Simulation summary

At the r2SCAN level, a neutral cobalt vacancy in AlCo2Fe (#225) (Co-rich) shows a defect formation enthalpy ΔHf of 1.98 eV.

According to r2SCAN, a neutral oxygen vacancy in Ca2O6TiZr (#11) (O-rich) has a defect formation enthalpy ΔHf of 5.30 eV.

According to r2SCAN, a neutral Si vacancy in akimotoite (MgSiO3) (R-3) (Si-rich) has a defect formation enthalpy ΔHf of 14.20 eV.

At the r2SCAN level, a neutral oxygen vacancy in alpha-O5Ti3 (O-rich) shows a defect formation enthalpy ΔHf of 5.65 eV.

At the r²SCAN+rVV10 level, a neutral bromine vacancy in Ag2AuBr6 (#14) (Br-rich) shows a defect formation enthalpy ΔHf of 0.77 eV.

At the r²SCAN+rVV10 level, a neutral cadmium vacancy in Cd2GaLiTe4 (#82) (Cd-rich) shows a defect formation enthalpy ΔHf of 2.69 eV.

According to r2SCAN, a neutral titanium vacancy in N3OTi4 (#221) (Ti-rich) has a defect formation enthalpy ΔHf of 1.37 eV.

According to r²SCAN+rVV10, a neutral selenium vacancy in Bi4Cs2Se7 (#11) (Se-rich) has a defect formation enthalpy ΔHf of 1.95 eV.